Computed values

HSE06-D3(BJ)//r2SCAN+rVV10 predicts that the reaction O-Sn(NMe2)2(OH)* + H2O → O-Sn(NMe2)(OH)2* + HNMe2 (co-reactant's ligand exchange; following O-H* + Sn(NMe2)4 → O-Sn(NMe2)3* + HNMe2 and then O-Sn(NMe2)3* + H2O → O-Sn(NMe2)2(OH)* + HNMe2; the grafted Sn is bonded to one O of the surface) on α-cristobalite SiO2(101) with 4.9 single silanols per nm² (1.63 nm² cell) (remark: not checked against measurements) has an adsorption energy before reaction (negative if bound) of -0.79 eV, a reaction energy (from the separated reactants to the separated products) of -0.17 eV, a reaction energy (from the separated reactants to the adsorbed products, before desorption) of -1.30 eV and a desorption energy of the gaseous product of 1.13 eV.